Computed values

We ran DD-PBE0 on HSE06 geometries on the Ca_Al-v_Al complex in α-alumina [R-3c, No. 167] (charge -3, spin 1/2, about C1 symmetry, nucleus: Ca with 6 O at 2.07 to 2.35 Å, part of the defect, 2.07 Å from the atom with the most spin) and found that its CQ(⁴³Ca) is -4.12 MHz and its ∫(ρ↑ − ρ↓) dV over the atom's Voronoi cell is 0.016 electrons.